| Crystal | Space group | Method | Result |
|---|---|---|---|
| Y4InS2 | Cmcm | r2SCAN+rVV10 | ε″ (interband, 3 eV) 8.3; ε″ (interband, 5 eV) 6.0 |
| tetragonal Ca6MgIn | I4/mmm, #139 | DFT-r2SCAN | ε″ (interband, 3 eV) 4.8; ε″ (interband, 5 eV) 2.5 |
| monoclinic La3BiNSe | P21/m, #11 | r2SCAN+rVV10 | ε″ (interband, 3 eV) 6.9; ε″ (interband, 5 eV) 7.9 |
| tetragonal Mn3GeN | I4/mcm, #140 | DFT-r2SCAN | ε″ (interband, 3 eV) 14; ε″ (interband, 5 eV) 7.5 |
| AuGa2Te4 | P-42m | r2SCAN+rVV10 | ε″ (interband, 0.5 eV) 9.5; ε″ (interband, 0.75 eV) 4.3; ε″ (interband, 1 eV) 2.8; ε″ (interband, 1.25 eV) 2.7; ε″ (interband, 1.5 eV) 2.5; ε″ (interband, 2 eV) 3.8 |
| monoclinic Cu5Sn | C2, #5 | DFT-r2SCAN | ε″ (interband, 3 eV) 9.2; ε″ (interband, 5 eV) 6.7 |
| hexagonal PtAl6Si2 | P-62m, #189 | DFT-r2SCAN | ε″ (interband, 0.5 eV) 59; ε″ (interband, 0.75 eV) 46; ε″ (interband, 1 eV) 37; ε″ (interband, 1.25 eV) 35; ε″ (interband, 1.5 eV) 35; ε″ (interband, 2 eV) 48 |
| monoclinic La6GeP2Te3 | C2/m, #12 | r2SCAN+rVV10 | ε″ (interband, 3 eV) 7.6; ε″ (interband, 5 eV) 8.6 |
| CrSiSe2F | P4/mmm | DFT-r2SCAN | ε″ (interband, 3 eV) 4.3; ε″ (interband, 5 eV) 7.3 |
| ScPdZn | Cmcm | DFT-r2SCAN | ε″ (interband, 0.5 eV) 51; ε″ (interband, 0.75 eV) 37; ε″ (interband, 1 eV) 31; ε″ (interband, 1.25 eV) 22; ε″ (interband, 1.5 eV) 19; ε″ (interband, 2 eV) 11 |
| orthorhombic Sr3Zn9Ga2 | Immm, #71 | DFT-r2SCAN | ε″ (interband, 3 eV) 9.4; ε″ (interband, 5 eV) 4.5 |
| orthorhombic Ta4RuC2 | Cmcm, #63 | DFT-r2SCAN | ε″ (interband, 3 eV) 17; ε″ (interband, 5 eV) 14 |